DFT results

DFT-HSE06 run on ZrMoSeTe3 (P3m1), neutral Te vacancy (site 3 of 3), 24-atom cell (remark: doubtful: the average over energy may be far from the value at the Fermi level itself, and can even change the other way) finished: near-Fermi-level density of states (DOS, window half-width ≈ 0.4 eV) = 0.149 states/eV per atom
BEEF-vdW run on Ba2Pt2In (#15), (010) surface plane, 12.4 Å thick finished: near-Fermi-level density of states (DOS, window half-width ≈ 0.2 eV) = 0.547 states/eV per atom
DFT-PBEsol run on IrGa2 (P-62m) finished: bulk modulus B0 = 175 GPa
DFT-HSE06 run on CsNa2TaS4 (#121) finished: CBM effective mass = 1.01 m0